Simulation summary

Cr₃TeBr₇ [P3m1, trigonal] was studied in r2SCAN+U+rVV10, where its theoretical band gap equals 1.64 eV.
NaTlBr₂ [R3̄m, rhombohedral] was studied in r2SCAN+rVV10, where its bromine electric field gradient (Vzz) equals 2.02 ×10²¹ V/m², its EFG asymmetry (Br) equals 0.00, its absolute value of the nuclear quadrupole coupling constant of bromine equals 15.1 MHz and its highest ν_NQR(Br) equals 7.56 MHz.
Sr₂RuRhSi₂ [P4̄m2, tetragonal] was studied in DFT-r2SCAN, where its ρλ along the worst axis equals 28.1 ×10⁻¹⁶ Ω m² and its spin polarization of the current equals 51 %.
Within DFT-r2SCAN, SrRu₂Ge₃ [Cmcm, orthorhombic] is found to have a σ_abs/V for a small spherical nanoparticle in water at λ = 400–700 nm of 20 μm²/μm³ and a σ_abs/V for a small spherical nanoparticle in water at λ = 700–1350 nm of 7.3 μm²/μm³.
Si [P2₁/m, monoclinic] was studied in DFT-r2SCAN, where its C11 equals 177 GPa, its C12 equals 50.0 GPa, its C13 equals 43.4 GPa, its C22 equals 187 GPa, its C23 equals 38.5 GPa and its C33 equals 200 GPa.
Within r2SCAN+rVV10, KHgNbBr₆ [P3̄1c, trigonal] is found to have a V/N of 35.6 Å³/atom.
Within r2SCAN+rVV10, Pd₂PtBi₄ [C2/m, monoclinic] is found to have a hyperbolic bandwidth of 0.00 eV and an average imaginary part of the interband relative permittivity (800–2500 nm) of 56.
Within r2SCAN+U, MnAlO₃ [P1̄, triclinic] is found to have a C11 of 392 GPa, a C12 of 151 GPa, a C13 of 139 GPa, a C22 of 345 GPa, a C23 of 121 GPa and a C33 of 383 GPa.